Crystal & Symmetry & System & Functional & Remark & Result \\
\hline
cubic Au$_2$ZnGe & Fm-3m & - & MACE-MPA-0 (machine-learned potential) & without LO-TO splitting & ω$_{max}$(Γ) 96 1/cm \\
rhombohedral Ti$_7$TaC$_4$ & R3m & - & HSE06 & - & minimum optical phonon frequency ω$_{min}$ at the Γ point (imaginary modes negative) 165.9 1/cm \\
Hf3ZrV4Sn4 & Amm2 & - & SevenNet-0 (machine-learned potential) & doubtful: it relaxed to a cell whose proportions differ from the given one's by over 8% & transverse acoustic velocity v$_T$ in polycrystalline form 1.209 km s⁻¹; elastic Debye temperature θ$_D$ 149.8 K \\
tetragonal Cu$_3$BiTe$_4$ & I4/mmm & - & PET-OMat-S (machine-learned potential) & - & G$_{VRH}$ 21.48 GPa; E$_{Hill}$ 57.73 GPa; elastic stiffness coefficient c$_{11}$ 116.3 GPa; elastic stiffness coefficient c$_{12}$ 25.68 GPa; elastic stiffness coefficient c$_{13}$ 30.98 GPa; elastic stiffness coefficient c$_{33}$ 152.6 GPa \\
rhombohedral HgZn$_4$Te$_5$ & R3m & +3% uniaxial strain along [1-100] & HSE06 & without LO-TO splitting & ω$_{max}$(Γ) 193 1/cm \\
orthorhombic GaBiO$_4$ & Cmmm & +6.75% shear strain between [100] and [001] & r2SCAN & doubtful: differences from other cells or methods may come from unequal k-meshes, smearings or other settings & minimum optical phonon frequency ω$_{min}$ at the Γ point (imaginary modes negative) 101.0 1/cm \\
trigonal MgBi$_2$O$_6$ & P-31m & - & r²SCAN+D3(BJ)-ATM & - & CBM effective mass 0.22 m_0 \\
half-Heusler TiPtSn & F-43m & - & M11 & - & calculated bandgap 5.6 eV \\
monoclinic barium carbide & C2/m & - & LDA & - & average volume per atom 22 A^3/atom \\
cubic V$_3$Cr & Fm-3m & on the lattice of V3Mo & r²SCAN-L & doubtful: the cells may be in different spin or electronic states, so their differences needn't come from the stated change & average DOS within approximately ±0.2 eV of the Fermi level 1.540 states/eV per atom; ⟨v$_F$⟩ 3.402 10⁵ m/s \\
Ir5Pt3 & P4/mmm & on the lattice of Ir5Rh3 & PBEsol & without LO-TO splitting & ω$_{max}$(Γ) 222 1/cm \\
monoclinic BaK$_2$SnS$_2$Se$_2$ & C2 & - & r2SCAN & - & average volume per atom 34 A^3/atom \\